Cu₂CdSnSe₂S₂ (Fmm2, orthorhombic) | DFT-r2SCAN | rms vibrational amplitude of Cu in the a direction at 298 K 0.131 Å | root-mean-square displacement of copper atoms along b at 298 K 0.142 Å | rms displacement of Cu along c at 298 K 0.144 Å | rms vibrational amplitude of Cd in the a direction at 298 K 0.127 Å | root-mean-square displacement of cadmium atoms along b at 298 K 0.125 Å | rms displacement of Cd along c at 298 K 0.132 Å
BaAg₂GeSe₃S (P1, triclinic) | r²SCAN+rVV10 | rms vibrational amplitude of Ag in the a direction at 298 K 0.175 Å | root-mean-square displacement of silver atoms along b at 298 K 0.171 Å | rms displacement of Ag along c at 298 K 0.182 Å | rms vibrational amplitude of Ba in the a direction at 298 K 0.117 Å | root-mean-square displacement of barium atoms along b at 298 K 0.123 Å | rms displacement of Ba along c at 298 K 0.115 Å
BaAg2SnS4 (I222) | DFT-r2SCAN | rms vibrational amplitude of Ag in the a direction at 298 K 0.140 Å | root-mean-square displacement of silver atoms along b at 298 K 0.179 Å | rms displacement of Ag along c at 298 K 0.178 Å | rms vibrational amplitude of Ba in the a direction at 298 K 0.132 Å | root-mean-square displacement of barium atoms along b at 298 K 0.124 Å | rms displacement of Ba along c at 298 K 0.110 Å
RbAu(IO₃)₄ (C2, monoclinic) | DFT-r2SCAN | rms vibrational amplitude of Rb in the a direction at 298 K 0.125 Å | root-mean-square displacement of rubidium atoms along b at 298 K 0.150 Å | rms displacement of Rb along c at 298 K 0.157 Å | rms vibrational amplitude of Au in the a direction at 298 K 0.096 Å | root-mean-square displacement of gold atoms along b at 298 K 0.105 Å | rms displacement of Au along c at 298 K 0.106 Å
CdSiAsP (I2₁2₁2₁, orthorhombic) | DFT-r2SCAN | rms vibrational amplitude of Cd in the a direction at 298 K 0.112 Å | root-mean-square displacement of cadmium atoms along b at 298 K 0.110 Å | rms displacement of Cd along c at 298 K 0.121 Å | rms vibrational amplitude of Si in the a direction at 298 K 0.085 Å | root-mean-square displacement of silicon atoms along b at 298 K 0.085 Å | rms displacement of Si along c at 298 K 0.083 Å
RbV(HPO3)2 (Cmc21) | r²SCAN+U | rms vibrational amplitude of Rb in the a direction at 298 K 0.125 Å | root-mean-square displacement of rubidium atoms along b at 298 K 0.127 Å | rms displacement of Rb along c at 298 K 0.125 Å | rms vibrational amplitude of V in the a direction at 298 K 0.068 Å | root-mean-square displacement of vanadium atoms along b at 298 K 0.070 Å | rms displacement of V along c at 298 K 0.107 Å
NH₄BAsO₄F (Cc, monoclinic) | r²SCAN+rVV10 | rms vibrational amplitude of O in the a direction at 298 K 0.100 Å | root-mean-square displacement of oxygen atoms along b at 298 K 0.095 Å | rms displacement of O along c at 298 K 0.116 Å | rms vibrational amplitude of F in the a direction at 298 K 0.129 Å | root-mean-square displacement of fluorine atoms along b at 298 K 0.131 Å | rms displacement of F along c at 298 K 0.112 Å
Ag2MgSiSe3S (Cm) | DFT-r2SCAN | rms vibrational amplitude of Si in the a direction at 298 K 0.104 Å | root-mean-square displacement of silicon atoms along b at 298 K 0.106 Å | rms displacement of Si along c at 298 K 0.107 Å | rms vibrational amplitude of Se in the a direction at 298 K 0.140 Å | root-mean-square displacement of selenium atoms along b at 298 K 0.129 Å | rms displacement of Se along c at 298 K 0.133 Å
GaPSe₃S (P1, triclinic) | r²SCAN+rVV10 | rms vibrational amplitude of Ga in the a direction at 298 K 0.106 Å | root-mean-square displacement of gallium atoms along b at 298 K 0.108 Å | rms displacement of Ga along c at 298 K 0.105 Å | rms vibrational amplitude of P in the a direction at 298 K 0.097 Å | root-mean-square displacement of phosphorus atoms along b at 298 K 0.099 Å | rms displacement of P along c at 298 K 0.094 Å
Cu2Ge2AsP3 (C2) | DFT-r2SCAN | rms vibrational amplitude of As in the a direction at 298 K 0.091 Å | root-mean-square displacement of arsenic atoms along b at 298 K 0.096 Å | rms displacement of As along c at 298 K 0.092 Å | rms vibrational amplitude of P in the a direction at 298 K 0.095 Å | root-mean-square displacement of phosphorus atoms along b at 298 K 0.094 Å | rms displacement of P along c at 298 K 0.094 Å
gamma-MnO(OH) | r²SCAN+U | rms vibrational amplitude of H in the a direction at 298 K 0.123 Å | root-mean-square displacement of hydrogen atoms along b at 298 K 0.132 Å | rms displacement of H along c at 298 K 0.120 Å
MgCd₂O₃ (Cc, monoclinic) | DFT-r2SCAN | rms vibrational amplitude of Mg in the a direction at 298 K 0.092 Å | root-mean-square displacement of magnesium atoms along b at 298 K 0.089 Å | rms displacement of Mg along c at 298 K 0.090 Å | rms vibrational amplitude of Cd in the a direction at 298 K 0.105 Å | root-mean-square displacement of cadmium atoms along b at 298 K 0.103 Å | rms displacement of Cd along c at 298 K 0.109 Å